optB86b-vdW predicts that HfCuSiAs (P4/nmm) has an electronic density of states near the Fermi level (within about 0.2 eV) of 0.178 states/eV per atom.
DFT (PBEsol) predicts that trigonal Rb2PuCl6 (P-3m1, trigonal) has a computed widest gap in the density of states around EF of 1.297 eV and a computed energy of the lowest unoccupied state relative to the highest occupied state of 0.306 eV.
BEEF-vdW predicts that cubic Ba4SO3 (P-43m, cubic) has a CBM effective mass of 0.42 m_0.
DFT (r2SCAN) predicts that neutral antisite Pt on the Te sublattice in monoclinic PtSTe (C2/m, monoclinic) (36 atoms/cell) has an electronic density of states near the Fermi level (within about 0.4 eV) of 0.236 states/eV per atom.
DFT (PBEsol) predicts that a Zr dopant on a Hf site in rhombohedral Mg2HfSnO6 (R3, rhombohedral) (sublattice concentration 1/4) has a substitution energy of 0.2 eV.
DFT (r2SCAN) gives orthorhombic Y5Rh2Ag (Fmmm, orthorhombic) a lattice constant a of 10.82 Å, a cell length b of 10.83 Å and a cell parameter along the c axis of 13.57 Å.
rVV10 gives a Te dopant on a Se site (next to 3 W) in rhombohedral TaWS2Se2 (R3m, rhombohedral) (sublattice concentration 1/8) (remark: doubtful: the average over energy may be far from the value at the Fermi level itself, and can even change the other way) an electronic density of states near the Fermi level (within about 0.4 eV) of 0.392 states/eV per atom.
DFT-LDA predicts that a N dopant on an O site (site 8 of 8) in monoclinic MgZn3W4O16 (P2, monoclinic) (sublattice concentration 1/32) has a total spin magnetic moment of the cell of 1 μ_B and a maximum atom-resolved spin moment of 0.699 μ_B.
hybrid DFT (HSE06) gives the (100) orthorhombic Ag3PSe4 surface (Pmn21, orthorhombic) (d_slab = 11.8 Å) a computed minimum direct band gap of 2.116 eV.
DFT (PBEsol) predicts that the (11-20) surface of Cs3Rb3Bi2 (P3m1) (16.1 Å film) (remark: doubtful) has a WF of 2.2 eV.
DFT (PBEsol) predicts that the (100) orthorhombic In4GaP4Sb surface (Imm2, orthorhombic) (d_slab = 6.3 Å) (remark: doubtful) has a WF of 4.6 eV.
SevenNet-0+D3(BJ) (machine-learned potential) gives orthorhombic PbZrO3 (Pbam, orthorhombic) a formation enthalpy of -2.5 eV/atom.
hybrid DFT (HSE06) predicts that a Pd dopant on an Ag site (next to 10 Ag and 2 Ni) in tetragonal NiAg8 (I4/mmm, tetragonal) (sublattice concentration 1/24) has a substitution energy of -0.4 eV.
HSE12s gives the (100) surface of Na2BaSiSe4 (I-42m) (11.1 Å film) an ionization potential (IP) of 6.3 eV.
DFT (r2SCAN) gives orthorhombic Ag2CdGeS4 (Pmn21, orthorhombic) a formation enthalpy of -0.4 eV/atom.
DFT (r2SCAN) gives the (010) surface of YZr5N6 (C2/m) (4.9 Å film) a specific surface energy of 3.2 J/m^2.
HISS gives a (11-20)-oriented slab of RbScS2 (roughly 10 angstroms thick) an ionization potential (IP) of 5.1 eV.
DFT (r2SCAN) gives a neutral Fe vacancy (site 1 of 2) in ZnFePO5 (P-1) (32-atom cell) an average outward displacement of the defect's nearest neighbors of 0.203 Å and a maximum atomic displacement in the host lattice of 1.026 Å.
hybrid DFT (HSE06) predicts that Br substituting for S (site 3 of 4) in Ag2SbAlS4 (P1) (1 in 16) (remark: doubtful: this method may have relaxed the cell to another structure than the given one) has a computed widest gap in the density of states around EF of 1.592 eV and a computed energy of the lowest unoccupied state relative to the highest occupied state of 0.000 eV.
DFT (PBEsol) gives tetragonal CaNi2In2 (I4/mmm, tetragonal) a formation enthalpy of -0.2 eV/atom.
DFT (PBEsol) gives the (110) cubic ScMnRh2 surface (Fm-3m, cubic) (d_slab = 6.5 Å) an average nearest-neighbor distance ⟨dNN⟩ of 2.607 Å, a slab thickness between the outermost nuclei of 4.619 Å and a smallest interatomic separation of 2.549 Å.
rMS-RPBEl predicts that a B dopant on a P site in tetragonal TaP (I41md, tetragonal) (sublattice concentration 1/18) has a computed energy of the lowest unoccupied state relative to the highest occupied state of 0.000 eV.
DFT (PBEsol) predicts that the (010) surface of Cu2GeS3 (Imm2) (11.0 Å film) (remark: doubtful) has a WF of 4.8 eV.
DFT-LDA gives a Pt dopant on an Al site (site 1 of 3) in orthorhombic TiAl2 (Cmmm, orthorhombic) (sublattice concentration 1/24) an electronic density of states near the Fermi level (within about 0.4 eV) of 0.510 states/eV per atom.